Calculated properties

r2SCAN with HSE06 band edges gives a substitutional O impurity at the Sb site in half-Heusler YPdSb (in the growth that favours it most) a formation energy with Fermi level in mid gap of 4.09 eV.
DFT-r2SCAN predicts that a configurationally random alloy of Ba0.486Ca0.514F2 (Fm-3m, no. 225) has a volume of 16.4 Å³ per atom.
r2SCAN+rVV10 predicts that the (011) surface of Cs3AsSe4 (Pnma) (ending in half a plane of Se over Se) has a filled surface states above valence top of 0.27 eV and a tensile surface stress averaged over directions of 0.2 N/m.
r2SCAN+U+rVV10 gives Tl2MnBr2Cl2 (C2/m, no. 12) a nearest neighbours (Mn–Cl) of 2.46 Å, a nearest neighbours (Mn–Br) of 2.75 Å and a nearest neighbours (Tl–Cl) of 3.05 Å.
DFT-r2SCAN gives the (001) surface of Ba4Sn2O (P21/m) (ending in 2 Ba over Sn) a work function of 2.01 eV.
DFT-HSE06 gives a substitutional Mg impurity at the Zr site adjacent to interstitial H in monoclinic ZrO2 (P21/c, no. 14) a net spin moment (charge -1) of 0 μB and a net spin moment (charge -3) of 0 μB.
DFT-HSE06 predicts that the (110) surface of Ba2MgSi2O7 (C2/c, no. 15) (O termination above O and Si, from the bulk band edges) has an electron affinity of 0.95 eV.
r2SCAN with HSE06 band edges predicts that a K-on-Li antisite in K2LiGaF6 (Fm-3m, no. 225) (in the growth that favours it most) (remark: further charges may be stable) has a formation energy with Fermi level in mid gap of 2.05 eV.